First-principles data

Within LAK on r2SCAN geometries, a Ga atom (with a share of the trapped electrons; neighbours O at 1.87 and 2.03 Å; nearest metal Zn at 2.53 Å; 3.81 Å from the defect) at interstitial H (charge -1; as a hydroxyl; nearest metals Ga at 2.2 Å, Zn at 2.4 Å, In at 2.7 Å, Ga at 2.8 Å and Zn at 2.9 Å) in a-InGaZnO4 at a low density of 5.53 g/cm³ (remark: such values missed their lab check; a learned potential made the glass; metals trap two of the electrons, and in HSE06 such forms are almost never as stable as charge +1; includes a lasting rearrangement of the glass; the sign means little, as η is near 1) is found to have a ⁷¹Ga quadrupole coupling constant (C_Q) of 44.8 MHz and a quadrupolar asymmetry parameter η_Q of 1.